Computed values

Compound	Space group	Theory	Density of states within about 0.4 eV of the Fermi energy [states/eV per atom]
Mo3 Te8 Ti1	#8	r2SCAN+rVV10	0.429
Co1 La1 Pd1 Sb2	#67	BEEF-vdW	0.539